alpha-quartz O₂Si [P3₂21, no. 154], N replacing O adjacent to Ga replacing Si, charge +1, spin 1/2, about C1 symmetry, nucleus: O with 1 N at 1.33 Å and 1 Si at 1.73 Å, 1.33 Å from the atom with the most spin
functional: PBEsol on HSE06 geometries
¹⁷O Fermi contact term: -15.0 MHz
anisotropic ¹⁷O hyperfine coupling constant b (A∥ = a + 2b): -49.8 MHz
quadrupolar coupling constant χ of oxygen-17: -12.4 MHz
integrated spin magnetization in the atom's Voronoi volume: 0.286 electrons

monoclinic HfO₂, O vacancy, charge +1, spin 1/2, on the O site with 3 Hf at a mean 2.08 Å, about C1 symmetry, nucleus: O with 4 Hf at 2.11 to 2.31 Å, 4.41 Å from the atom with the most spin
functional: HSE06
¹⁷O Fermi contact term: -13.0 MHz
anisotropic ¹⁷O hyperfine coupling constant b (A∥ = a + 2b): -4.32 MHz
quadrupolar coupling constant χ of oxygen-17: -0.72 MHz
electric field gradient asymmetry parameter: 0.88
integrated spin magnetization in the atom's Voronoi volume: 0.067 electrons
l = 0 projected spin population in the atom's PAW sphere: 0.001 electrons